DFT results

Compound	Space group	Method	Result
FeFrCl3	C2/c, No. 15	r2SCAN+U+rVV10	sizes of spin moments (with spin-orbit coupling, Fe) 3.60 μB
IrLa3O7	Cmcm, No. 63	r²SCAN	sizes of spin moments (with spin-orbit coupling, Ir) 0.73 μB
Fr3Fe2Cl9	P63/mmc	r2SCAN+U+rVV10	sizes of spin moments (with spin-orbit coupling, Fe) 4.01 μB
PuOBr	P4/nmm, No. 129	r²SCAN	sizes of spin moments (with spin-orbit coupling, Pu) 4.16 μB
Ta2Ni2Mg2O9	P-3c1, No. 165	r2SCAN+U	sizes of spin moments (with spin-orbit coupling, Ni) 1.71 μB
Pd23Pt6Sb	I4/mmm	r²SCAN	sizes of spin moments (with spin-orbit coupling, Pd) 0.14 μB; sizes of spin moments (with spin-orbit coupling, Pt) 0.14 μB; net spin moment (with spin-orbit coupling) 3.87 μB per formula unit
BiCuP2O8	P2_1/m, No. 11	r²SCAN	sizes of spin moments (with spin-orbit coupling, Cu) 0.70 μB
TiTaO4	I41md	r2SCAN+U	sizes of spin moments (with spin-orbit coupling, Ti) 0.68 μB
AuPdF6	P-1, No. 2	r2SCAN+rVV10	sizes of spin moments (with spin-orbit coupling, Au) 0.48 μB
VAu2	Immm	r²SCAN	sizes of spin moments (with spin-orbit coupling, V) 2.18 μB
SnVO4	I41md	r2SCAN+U	sizes of spin moments (with spin-orbit coupling, V) 0.84 μB